First-principles data

With RPBE ΔSCF on r2SCAN+rVV10 geometries, we obtain for a surface Ru atom (bonded to 9 Ru, and to I of the adsorbate; 1.2 Å below the adsorbate-free surface's top heavy atom; one of 5 alike) beside reacted TiI4 (split into ITi (on O and Ru) and 3 × I (on Ru)) on Ru(0001), with a quarter layer of O in hcp hollows (2×2) (coverage 0.99 per nm²) (remark: its lab check passed, but had no case like this; other products may be lower) a core-level Ru 3d5/2 binding energy (from the Fermi level, calibrated to one measured line) of 279.70 eV and a core-level Ru 3d5/2 binding-energy shift (relative to the substrate's own line) of -0.30 eV.

With r2SCAN ΔSCF on r2SCAN+rVV10 geometries, we obtain for a surface Ru atom (bonded to 6 Al and 4 Ru, and to S of the adsorbate; 0.1 Å above the adsorbate-free surface's top heavy atom; one of 2 alike) beside intact adsorbed MeSH on clean RuAl(110) slab (coverage 1.00 per nm²) (remark: its lab check passed, but had no case like this; its calibration, in a metal, may not carry over; at best metastable, as a reacted form is lower) a core-level Ru 3d5/2 binding energy (from the Fermi level, calibrated to one measured line) of 278.89 eV.